r²SCAN's bands and phonons, by Fröhlich's formula gives Sr2BiScO6 (P21/c) a Fröhlich coupling α of the more strongly coupled carrier of 6.0.
r²SCAN's bands and phonons, by Fröhlich's formula predicts that rhombohedral SrHgO2 (R-3m, #166) has a Fröhlich coupling α of the more strongly coupled carrier of 3.2.